Computed values

ωB97X-D3(BJ) predicts that gaseous CHBr2⁺ (singlet, cation of: dibromomethyl radical) has a zero-point energy correction of 0.447 eV.
transition-state theory on r2SCAN+rVV10 predicts that tetrakis(dimethylamido)hafnium adsorbed on a full inhibitor layer of butylphosphonic acid (bound by BuPO3H2 + OH* → PC4H10O3* + H2O; 5.6 per nm²), less one molecule per cell, on Cu2O(100) with bridging OH at an areal density of 5.6/nm², standing in for copper's native oxide (1.43 nm² cell, gas at 10 Pa) (remark: not checked against measurements; the reference layer relaxed to a lower form; with estimated vibrations) has a base-10 logarithm of the equilibrium fractional coverage of the intact adsorbate at 250 °C, without reactions of -9.1.